Calculated properties

crystal	theory	surface energy γ [J m-2]	surface-clearing potential [eV]	distance to the nearest boundary in the phase diagram [eV]	energy of segregation [eV]
As impurity in strained Si(001) under Al (ε = −1.2%, Δμ_Al = −0.425 eV)	r²SCAN	1.41	-0.506	0.081	-1.41